Computed values

Ag<sub>2</sub>Cl<sub>6</sub>Zr [R-3, no. 148] was studied in PET-MAD-S 1.6+D3(BJ) (machine-learned potential), where its lowest optical phonon at the zone centre (negative if imaginary) equals 38.51 cm⁻¹.

Bi<sub>2</sub>Rh [C2/m, no. 12] was studied in SevenNet-l3i5 (machine-learned potential), where its lowest optical phonon at the zone centre (negative if imaginary) equals 51.09 cm⁻¹.

Al<sub>3</sub>GaLa<sub>2</sub>Rh<sub>4</sub> [P-4m2, no. 115] was studied in r2SCAN, where its lowest optical phonon at the zone centre (negative if imaginary) equals 51.54 cm⁻¹.

In<sub>6</sub>PtSr [P4/mmm, no. 123] was studied in MACE-MPA-0 (machine-learned potential), where its lowest optical phonon at the zone centre (negative if imaginary) equals 34.35 cm⁻¹.

IrMoSi [P-62m, no. 189] was studied in MACE-MPA-0 (machine-learned potential), where its lowest optical phonon at the zone centre (negative if imaginary) equals 77.54 cm⁻¹.

Within PBEsol, InNi<sub>3</sub>Sn<sub>2</sub> [P6/mmm, no. 191] is found to have a lowest optical phonon at the zone centre (negative if imaginary) of 84.27 cm⁻¹.

Within MACE-MPA-0 (machine-learned potential), zinc titanium nitride (ZnTiN<sub>2</sub>) [I-42d, no. 122] is found to have a lowest optical phonon at the zone centre (negative if imaginary) of 139.5 cm⁻¹.

F<sub>5</sub>Li [I4<sub>1</sub>/amd, no. 141] was studied in PET-MAD-S 1.6 (machine-learned potential), where its lowest optical phonon at the zone centre (negative if imaginary) equals -347.3 cm⁻¹.

Within PBEsol, AgAu<sub>3</sub>Pb [C2/c, no. 15] is found to have a lowest optical phonon at the zone centre (negative if imaginary) of 24.84 cm⁻¹.

Co<sub>2</sub>PdSn<sub>4</sub> [R-3m, no. 166] was studied in PET-OMat-S (machine-learned potential), where its lowest optical phonon at the zone centre (negative if imaginary) equals 83.16 cm⁻¹.

Within PET-OMAD-S (machine-learned potential), CMo<sub>2</sub>Zn<sub>2</sub> [P6<sub>3</sub>/mmc, no. 194] is found to have a lowest optical phonon at the zone centre (negative if imaginary) of -49.22 cm⁻¹.

GeNZr<sub>3</sub> [Cmcm, no. 63] was studied in HSE06, where its lowest optical phonon at the zone centre (negative if imaginary) equals 124.7 cm⁻¹.

FeGaNiTi [F-43m, no. 216] was studied in PET-OMat-S (machine-learned potential) (remark: not the ground state), where its lowest optical phonon at the zone centre (negative if imaginary) equals 200.1 cm⁻¹.

Cu<sub>3</sub>MnZn<sub>4</sub> [P4/mmm, no. 123] was studied in MACE-MPA-0 (machine-learned potential), where its lowest optical phonon at the zone centre (negative if imaginary) equals 70.88 cm⁻¹.

Within SevenNet-l3i5+D3(BJ) (machine-learned potential), C<sub>16</sub>H<sub>15</sub> [P-1, no. 2] (under 1 GPa pressure) is found to have a lowest optical phonon at the zone centre (negative if imaginary) of 44.10 cm⁻¹.

Within PET-MAD-S 1.6 (machine-learned potential), BiHf<sub>6</sub>In [Pm-3, no. 200] is found to have a lowest optical phonon at the zone centre (negative if imaginary) of 58.03 cm⁻¹.